* trigonal TiSiC$_{2}$ [P3m1, No. 156], P3m1 site ordering, fraction of unlike pairs = 25%: revPBE (remark: doubtful: it includes the strain energy of another functional's geometry) enthalpy of formation -0.2 eV per atom